Computed values

NbPt₂ (Fd-3m) was studied in HSE06 (remark: without LO-TO splitting), where its ω_max(Γ) equals 306 cm^-1.
Within vdW-DF3-opt1, Mo₅Si (Cmmm) is found to have a mean density of states in a window of roughly ±0.4 eV centred on EF of 0.795 states/eV per atom.
Ca₂PF (Pmmn) (+1% biaxial strain in the (001) plane) was studied in PBEsol, where its mean atomic volume equals 21.0 Å^3/atom.
Within LAK, ordered Mg₀.₅Zn₀.₅S (Pmc2₁) (remark: doubtful: it includes the strain energy of another functional's geometry) is found to have a total-energy difference E − E_R3m of -3.37 meV per atom.
Within PBEsol, Zr2Te (P-3m1) is found to have a wavenumber of the lowest-lying optical phonon at the Brillouin zone centre (negative if imaginary) of 136.2 cm^-1.
ZrCu₃S₄ (P-43m) was studied in MACE-MPA-0 (machine-learned potential), where its wavenumber of the lowest-lying optical phonon at the Brillouin zone centre (negative if imaginary) equals 66.96 cm^-1.
NiAs-type IrSn (P6₃/mmc) was studied in GAM, where its wavenumber of the lowest-lying optical phonon at the Brillouin zone centre (negative if imaginary) equals 101.1 cm^-1.
Within LDA, WB2 (R-3m) is found to have a mean density of states in a window of roughly ±0.2 eV centred on EF of 0.120 states/eV per atom.
Ta2V2CN3 (Pm) was studied in r2SCAN, where its mean atomic volume equals 9.9 Å^3/atom.
TeS2 (C2) (+3.6% biaxial strain in the (100) plane) was studied in rev-vdW-DF2 (remark: doubtful: it relaxed to a cell whose proportions differ from the given one's by over 8%), where its E_strain equals 9.796 meV per atom and its mean in-plane stress (negative in compression) equals 1.744 GPa.
CsRbCd₂Bi₂ (P4mm) (on the lattice of CsRbMg2Bi2) was studied in r2SCAN-L, where its mean density of states in a window of roughly ±0.2 eV centred on EF equals 0.088 states/eV per atom.
PtPdAgMg (Pmmm) was studied in PET-OMAD-S (machine-learned potential), where its mean atomic volume equals 15.4 Å^3/atom.